PET-OMat-S (machine-learned potential) gives Ti3MoGe2 in P-3m1 an atomic volume of 15.5 Å^3/atom.
PBEsol+DMFT gives Pb3V2O7 in I4/mmm a largest screened d-shell local moment in the paramagnetic phase of 0.523 μB, a largest instantaneous d-shell magnetic moment of 1.589 μB and an effective mass enhancement of 1.774.